Calculations on a Zn atom (bonded to 4 O; 2.79 Å from the defect) at interstitial H (charge -1; as H on metal; nearest metals In at 1.8 Å, Zn at 1.8 Å, Zn at 2.8 Å, Zn at 2.9 Å and Zn at 3.0 Å) in amorphous oxide of In and Zn in the atomic ratio 1:5 with LAK on r²SCAN geometries (remark: such values missed their lab check; a learned potential made the glass; usually not the lowest form at this charge) yield a quadrupole coupling C_Q of ⁶⁷Zn of 22.3 MHz.

With LAK on r²SCAN geometries, we obtain for a Zn atom (bonded to 5 O; to 4 O without the defect; 2.99 Å from the defect) at an O vacancy with one H 4.2 Å away (charge -1; as H on metal; the missing O was bonded to 2 In and 2 Zn; the metals nearest to the vacant site are In at 1.6 Å, Zn at 2.0 Å, Zn at 2.5 Å, In at 3.1 Å and Zn at 3.3 Å) in amorphous In-Zn oxide (In:Zn = 1:2) (remark: such values missed their lab check; a learned potential made the glass; it may ionize in a larger cell; metals trap two of the electrons, and in HSE06 such forms are almost never as stable as charge +1) a quadrupole coupling C_Q of ⁶⁷Zn of 24.0 MHz.